Computed values

Ba2InGaO5 (space group Cm, #8) | mBJ | mean electron effective mass: 0.45 electron masses
Pt2FeSi (space group Fmmm) | r2SCAN | density: 14.21 g/cm³ | mean distance to the nearest neighbour: 2.464 Å | lattice constant a: 7.221 Å | lattice constant b: 7.508 Å | lattice constant c: 8.176 Å | mean distance from the Fe site to its 2 nearest neighbours: 2.413 Å
C26H17F2NO4 (space group P-1, #2), at 6 GPa | HISS | calculated band gap: 3.73 eV
germanium monophosphide (space group Cmc21, #36), on the lattice of SiP | r2SCAN+D3(BJ) | mean distance to the nearest neighbour: 2.304 Å | mean distance from the Ge site to its 4 nearest neighbours: 2.340 Å
Mg2CdSnSe4 (space group Pmm2, #25), on the lattice of Mg2PbSnSe4 | LDA | density of states within about 0.2 eV of the Fermi level: 0.097 states/eV per atom
magnesium diarsenate (space group C2/m, #12), on the lattice of Mg2Ta2O7 | DD-r2SCANH | calculated smallest direct gap: 6.043 eV | median energy of the optical transitions: 13.38 eV
Ga6O (space group R-3m, #166) | LDA | volume: 19.9 Å³ per atom
Ta4SnC2As (space group P-6m2), +2.4% biaxial strain in the (0001) plane | r2SCAN+SOC | density of states within about 0.2 eV of the Fermi level: 0.329 states/eV per atom
HfTiVSe6 (space group Cm, #8), -1.5% uniaxial strain along [010] | r2SCAN+D3(BJ) | lattice constant a: 13.75 Å | lattice constant b: 3.518 Å | lattice constant c: 8.704 Å | density: 6.219 g/cm³ | mean distance to the nearest neighbour: 2.551 Å | shortest distance from Hf to its first shell of neighbours: 2.606 Å
YHfGe (space group P4/nmm, #129) | MACE-MPA-0 (machine-learned potential) | lowest optical phonon at the zone centre (negative if imaginary): 71.37 cm⁻¹
ordered K3Zn0.5Cd0.5H5 (space group I-42m, #121), -2% biaxial strain in the (001) plane | r2SCAN | mean electron effective mass: 0.60 electron masses
Cr2Hf2C3 (space group R3m, #160) | SG4 | calculated band gap: 0.00 eV